First-principles data

single Ni atom on freestanding 1H-WSe2 monolayer with one Se vacancy in the top Se layer, where it lands from above / r²SCAN+rVV10 (remark: this method missed its lab check) / height above the mid-plane of the sheet 1.64 Å
Ga/GaS monolayer with one upper-face S monovacancy (one Ga atom, no substrate), where it lands from below / r²SCAN+rVV10 (remark: this method missed its lab check) / height above the mid-plane of the sheet -4.20 Å
single Cr atom on freestanding 1H-MoSe2 monolayer with one Se vacancy in the top Se layer, at the transition state for passing through / r²SCAN+rVV10 / height above the mid-plane of the sheet 0.51 Å / net Bader charge of Cr 0.79 e / Hirshfeld spin moment of Cr 2.33 μ_B / total magnetization 2 μ_B / closest Cr–Se distance 2.29 Å / closest Cr–Mo distance 2.31 Å
one Sr atom on free-standing monolayer 1H-MoS2 with a vacancy of one Mo and three of its S neighbours (cut from the upper face), where it lands from above / r²SCAN+rVV10 (remark: this method missed its lab check) / height above the mid-plane of the sheet 2.68 Å
single Sn atom on freestanding 1H-NbS2 monolayer with one S vacancy in the top S layer, where it lands from above / rev-vdW-DF2 (remark: the same calculation in r2SCAN+rVV10 missed its lab check) / height above the mid-plane of the sheet 2.60 Å
one Au adatom on free-standing monolayer h-BN carrying a single Stone-Wales defect, where it lands from above / r²SCAN+rVV10 (remark: this method missed its lab check; the atom heals the defect) / height above the mid-plane of the sheet 2.35 Å
one Al adatom on free-standing monolayer h-BN carrying a single Stone-Wales defect, at the transition state for passing through / r²SCAN+rVV10 (remark: the atom heals the defect) / height above the mid-plane of the sheet -2.36 Å / net Bader charge of Al 0.67 e / Hirshfeld spin moment of Al 0.25 μ_B / total magnetization 1 μ_B / closest Al–N distance 2.04 Å / energy cost of deforming the sheet 0.49 eV
single Mo atom on freestanding 1H-WS2 monolayer with one S vacancy in the top S layer, at the transition state for passing through / r²SCAN+rVV10 / height above the mid-plane of the sheet 0.34 Å / net Bader charge of Mo 0.76 e / Hirshfeld spin moment of Mo 0.26 μ_B / total magnetization 0 μ_B / closest Mo–W distance 2.33 Å / closest Mo–S distance 2.34 Å